Calculated properties

r²SCAN+rVV10 run on 2,2,6,6-tetramethyl-3,5-heptanedione (enol) adsorbed on TiN(111), with a full layer of O in the places of the next N, and H on one O in three, molecular adsorption, coverage 0.62 nm⁻² (remark: an idealized termination) finished: shortest hydrogen bond (O-H···O, from the surface's H to the acceptor) = 1.84 Å, largest change in O-H bond length on adsorption = -0.010 Å
HSE06 ΔSCF on r²SCAN geometries run on amorphous In-Zn oxide (In:Zn = 1:2), hydroxyl's O at interstitial H (charge -1; with two electrons trapped on metals) (remark: a learned potential made the glass; most sites may ionize in a larger cell; some sites include a lasting rearrangement of the glass; most sites are probably less stable than at charge +1) finished: scatter (1σ) of the core-level O 1s binding-energy shift (over 8 sites) = 0.59 eV
scalar-relativistic PBE0 run on isolated neutral Ne–Si diatomic system, classical trajectories on the repulsive branch of the lowest potential curve found, at the stated c.m. energy (remark: not checked against measurements) finished: momentum-transfer cross section (at 100 eV) = 2.20 Å², momentum-transfer cross section (at 300 eV) = 1.27 Å², momentum-transfer cross section (at 1000 eV) = 0.518 Å², momentum-transfer cross section (at 3000 eV) = 0.207 Å²
r²SCAN+rVV10//rev-vdW-DF2 run on reaction 7/3 Al(CH3)3(g) + TiF4(g) → TiAl(s) + 4/3 AlF3(g) + 7/2 C2H6(g) (remark: this method missed its lab check, putting depositions too far uphill) finished: electronic reaction energy = -2.30 eV, reaction free energy with each gas at 1 bar (200 °C) = -2.16 eV, reaction free energy with each gas at 1 bar (300 °C) = -2.18 eV, reaction free energy with each gas at 1 bar (400 °C) = -2.19 eV
PBEsol run on Zr at the Cu(111)/β-Si3N4(0001) coincidence interface, one impurity atom per 0.50 nm², near-coincidence match of 9:1 surface cells, in-plane rotation 0°, misfit accommodated by straining Si3N4 -0.3% and -0.3% (remark: the same calculation in r2SCAN missed its lab check; an idealized interface, with no sites tried inside the Si3N4; the conductor would break within itself first; the fracture surfaces are metastable; includes a transfer of charge that parted faces wouldn't have) finished: Rice-Wang change in the work of separation per solute atom (negative if embrittling) (solute on the Si3N4 fracture surface) = -1.13 eV
ωB97M-V//PBE0-D3(BJ) run on gas-phase reaction Sb(NMe2)3 → SbH(NMe2)2 + MeN=CH2 (remark: not checked against measurements) finished: reaction enthalpy at 298 K = 108.6 kJ/mol, Gibbs energy of reaction at 298 K and 1 bar = 56 kJ/mol, Gibbs energy of reaction at 500 K and 1 bar = 19 kJ/mol, Gibbs energy of reaction at 700 K and 1 bar = -18 kJ/mol
PBE0-D3(BJ) run on gas-phase reaction ZnMe(NCO) → ZnMe + NCO finished: Zn-N distance to the leaving ligand in the reactant = 1.793 Å, total Wiberg-Mayer bond order to the leaving ligand = 0.34, relaxed force constant of the bond that breaks = 294 N/m, Bader charge on the leaving ligand in the reactant = -0.68 e, electronic dissociation energy to unrelaxed fragments = 457 kJ/mol
ωB97M-V/SMD//B3LYP-D4 with 12 explicit outer waters run on aqueous deprotonation step [WO2(C3H2O4)(OH)(H2O)]⁻ → [WO2(C3H2O4)(OH)2]²⁻ + H⁺, ligand, in any protonation state: malonate (remark: this method missed its lab check; the method's mean absolute error on like measurements is 1.6 log units) finished: pKa at 25 °C = 3.7, standard Gibbs energy of reaction at 25 °C = 21.2 kJ/mol
PBEsol on HSE06 geometries run on ZnO, Cu_Zn-F_O associate, charge +1, spin 1/2, about Cs symmetry, nucleus: Cu with 3 O at 1.87 to 1.90 Å, part of the defect and with the most spin (remark: not checked against measurements) finished: quadrupole coupling eQVzz/h of ⁶³Cu = 31.2 MHz
ωB97M-V without VV10//ωB97X-D3(BJ) run on gaseous AlH(OiPr), name: hydrido(isopropoxo)aluminium finished: dipole moment = 1.32 D
r²SCAN+rVV10 run on hydrogenated amorphous SiC with 42 atomic percent hydrogen (simulated as Si40C44H60), one CH4 molecule, at the transition state in the bottleneck of one cell, centered 1.1 Å from the nearest atom of the unperturbed glass, shortest contact H···H 1.73 Å (remark: the glass is a bond-switching model) finished: harmonic wavenumber of the guest with the glass held still (7th highest mode) = 1370 cm-1, harmonic wavenumber of the guest with the glass held still (8th highest mode) = 1340 cm-1, harmonic wavenumber of the guest with the glass held still (9th highest mode) = 1330 cm-1, harmonic wavenumber of the guest with the glass held still (10th highest mode) = 740 cm-1, harmonic wavenumber of the guest with the glass held still (11th highest mode) = 500 cm-1, harmonic wavenumber of the guest with the glass held still (12th highest mode) = 430 cm-1
r2SCAN run on amorphous indium gallium zinc oxide with an atomic ratio of In:Ga:Zn = 2:1:1, O atom (bonded to 4 In; 3.63 Å from the defect) at an O vacancy holding one H (charge +1; as H on metal; the missing O was bonded to 1 In and 2 Ga; nearest metals Ga at 1.8 Å, In at 2.0 Å, Ga at 2.7 Å, Zn at 3.2 Å and In at 3.3 Å) (remark: not checked against measurements; a learned potential made the glass; without the cell's charged background, about 0.2 eV higher per unit of positive charge; with the core hole its sign may differ) finished: initial-state O 1s binding-energy shift (relative to its element's mean in the defect-free film) = 0.11 eV, initial-state O 1s binding-energy shift (relative to the same atom without the defect) = 0.04 eV
r²SCAN+rVV10 run on W_3 cluster on α-cristobalite SiO2(101) with 4.9 Si-CH3 groups per nm² (remark: this method missed its lab check; reactions weren't searched for, so a lower one may exist) finished: energy of a form that breaks surface bonds, relative to the lowest intact form = -1.30 eV
RPBE//rev-vdW-DF2 run on bromine loss from adsorbed SiBrI2 (SiBrI2* → SiI2* + Br*) on the Si/Ti-terminated C54-TiSi2(131) slab with bulk axes a < b < c (remark: not checked against measurements) finished: reaction energy (each species adsorbed separately) = -0.55 eV
r²SCAN-D4//ωB97X-D3(BJ) run on gaseous GaHMe2, name: hydridodimethylgallium (remark: not checked against measurements) finished: adiabatic ionization energy = 8.73 eV
PBE0-D3(BJ)//ωB97X-D3(BJ) run on gaseous ZrCl4(NHMe2), name: tetrachloro(dimethylamine)zirconium (remark: not checked against measurements) finished: vertical ionization energy = 10.41 eV, adiabatic ionization energy (the cation is in loosely held pieces) = 8.68 eV, vertical electron affinity = 0.78 eV, adiabatic electron affinity = 1.20 eV, anion vertical detachment energy = 1.56 eV